When non-crystalline Ge5Te75Se20 is calculated with r²SCAN+rVV10 (remark: a learned potential made the glass), the ρ is 5.441 g/cm3, the modulus of elasticity in tension is 17.9 GPa, the CN_avg is 2.26, the average bond length d_avg is 2.717 Å and the E_form is 0.0796 eV atom⁻¹.

When non-crystalline 37.9La2O3·62.1SiO2 is calculated with r²SCAN+rVV10 (remark: a learned potential made the glass), the ρ is 4.844 g/cm3, the modulus of elasticity in tension is 69.2 GPa, the avg. CN of cations is 5.88, the average bond length d_avg is 2.251 Å and the E_form is -3.46 eV atom⁻¹.

We ran r²SCAN+rVV10 on non-crystalline 67.5HfO2·18.3La2O3·14.2BaO (remark: a learned potential made the glass) and found that its ρ is 7.697 g/cm3, its modulus of elasticity in tension is 104 GPa, its avg. CN of cations is 6.58, its average bond length d_avg is 2.330 Å and its E_form is -3.70 eV atom⁻¹.

We ran r2SCAN on a-Fe56Nb20Ga11B13 (remark: a learned potential made the glass) and found that its ρ is 7.766 g/cm3, its CN_avg is 12.2, its average bond length d_avg is 2.620 Å and its E_form is 0.00757 eV atom⁻¹.

We ran r²SCAN+rVV10 on amorphous Zr84Ti16 oxide (remark: a learned potential made the glass) and found that its ρ is 5.261 g/cm3, its modulus of elasticity in tension is 132 GPa, its avg. CN of cations is 6.42, its average bond length d_avg is 2.106 Å and its E_form is -3.60 eV atom⁻¹.

When non-crystalline Si12Sb19Te28Se41 is calculated with r²SCAN+rVV10 (remark: a learned potential made the glass), the ρ is 4.796 g/cm3, the modulus of elasticity in tension is 16.5 GPa, the CN_avg is 2.50, the average bond length d_avg is 2.576 Å and the E_form is -0.177 eV atom⁻¹.

We ran a learned potential on amorphous As47Te53 and found that its ρ is 5.378 g/cm3, its atomic number density is 31.49 atoms/nm³ and its ⟨CN⟩ is 2.624.

We ran r²SCAN+rVV10 on non-crystalline 67SiO2·26.6ZnO·6.4Al2O3 (remark: a learned potential made the glass) and found that its ρ is 2.865 g/cm3, its modulus of elasticity in tension is 66.5 GPa, its avg. CN of cations is 4.03, its average bond length d_avg is 1.733 Å and its E_form is -2.71 eV atom⁻¹.

We ran r2SCAN on a-Fe57Co31B12 (remark: a learned potential made the glass) and found that its ρ is 7.833 g/cm3, its CN_avg is 12.5, its average bond length d_avg is 2.504 Å and its E_form is 0.0388 eV atom⁻¹.

When amorphous Si65Al30B5 oxynitride with 44% N is calculated with r²SCAN+rVV10 (remark: a learned potential made the glass), the ρ is 2.828 g/cm3, the modulus of elasticity in tension is 158 GPa, the avg. CN of cations is 4.04, the average bond length d_avg is 1.729 Å and the E_form is -2.10 eV atom⁻¹.

When non-crystalline 33.6In2O3·50.7SnO2·15.7Ga2O3 is calculated with r²SCAN+rVV10 (remark: a learned potential made the glass), the ρ is 6.506 g/cm3, the modulus of elasticity in tension is 116 GPa, the avg. CN of cations is 5.53, the average bond length d_avg is 2.078 Å and the E_form is -1.82 eV atom⁻¹.

When amorphous Co68Nb20W12 is calculated with r2SCAN (remark: a learned potential made the glass), the ρ is 10.48 g/cm3, the CN_avg is 12.5, the average bond length d_avg is 2.638 Å and the E_form is 0.135 eV atom⁻¹.

When non-crystalline 57.1HfO2·14.3La2O3·28.6TeO2 is calculated with r²SCAN+rVV10 (remark: a learned potential made the glass), the ρ is 7.259 g/cm3, the modulus of elasticity in tension is 81.6 GPa, the avg. CN of cations is 5.88, the average bond length d_avg is 2.204 Å and the E_form is -3.07 eV atom⁻¹.

We ran r2SCAN on a-Fe72Ta8P20 (remark: a learned potential made the glass) and found that its ρ is 8.219 g/cm3, its CN_avg is 12.2, its average bond length d_avg is 2.596 Å and its E_form is -0.133 eV atom⁻¹.

We ran r²SCAN+rVV10 on non-crystalline 35.8La2O3·20.3Al2O3·37.4HfO2·6.5Sc2O3 (remark: a learned potential made the glass) and found that its ρ is 6.162 g/cm3, its modulus of elasticity in tension is 98.3 GPa, its avg. CN of cations is 5.92, its average bond length d_avg is 2.245 Å and its E_form is -3.63 eV atom⁻¹.

We ran r2SCAN on a-Mo55Ni34Co11 (remark: a learned potential made the glass) and found that its ρ is 9.747 g/cm3, its CN_avg is 12.5, its average bond length d_avg is 2.688 Å and its E_form is 0.198 eV atom⁻¹.

When non-crystalline 65.5SnO2·11.7In2O3·17.5SiO2·5.3Ga2O3 is calculated with r²SCAN+rVV10 (remark: a learned potential made the glass), the ρ is 5.960 g/cm3, the modulus of elasticity in tension is 120 GPa, the avg. CN of cations is 5.49, the average bond length d_avg is 2.025 Å and the E_form is -1.95 eV atom⁻¹.

When non-crystalline Sb37Te63 is calculated with r²SCAN+rVV10 (remark: a learned potential made the glass), the ρ is 5.863 g/cm3, the modulus of elasticity in tension is 21.1 GPa, the CN_avg is 2.64, the average bond length d_avg is 2.898 Å and the E_form is 0.00476 eV atom⁻¹.

We ran r²SCAN+rVV10 on non-crystalline 69.7ZrO2·12.4La2O3·18TiO2 (remark: a learned potential made the glass) and found that its ρ is 5.495 g/cm3, its modulus of elasticity in tension is 125 GPa, its avg. CN of cations is 6.52, its average bond length d_avg is 2.207 Å and its E_form is -3.66 eV atom⁻¹.

We ran r²SCAN+rVV10 on non-crystalline Si29As40Te31 (remark: a learned potential made the glass) and found that its ρ is 4.447 g/cm3, its modulus of elasticity in tension is 30.1 GPa, its CN_avg is 2.99, its average bond length d_avg is 2.486 Å and its E_form is 0.0564 eV atom⁻¹.

We ran r²SCAN+rVV10 on non-crystalline Al0.89La0.11O0.704N0.531 (remark: a learned potential made the glass) and found that its ρ is 3.619 g/cm3, its modulus of elasticity in tension is 170 GPa, its avg. CN of cations is 4.47, its average bond length d_avg is 1.964 Å and its E_form is -2.41 eV atom⁻¹.

We ran r²SCAN+rVV10 on non-crystalline 87.6ZrO2·12.4Nb2O5 (remark: a learned potential made the glass) and found that its ρ is 5.312 g/cm3, its modulus of elasticity in tension is 121 GPa, its avg. CN of cations is 6.41, its average bond length d_avg is 2.100 Å and its E_form is -3.47 eV atom⁻¹.

We ran r²SCAN+rVV10 on non-crystalline 68.4SiO2·18.4Al2O3·13.2B2O3 (remark: a learned potential made the glass) and found that its ρ is 2.403 g/cm3, its modulus of elasticity in tension is 72.5 GPa, its avg. CN of cations is 3.90, its average bond length d_avg is 1.631 Å and its E_form is -2.92 eV atom⁻¹.

We ran r²SCAN+rVV10 on amorphous Mg27Sn25Zn25Al23 oxide (remark: a learned potential made the glass) and found that its ρ is 4.828 g/cm3, its modulus of elasticity in tension is 119 GPa, its avg. CN of cations is 4.87, its average bond length d_avg is 1.985 Å and its E_form is -2.33 eV atom⁻¹.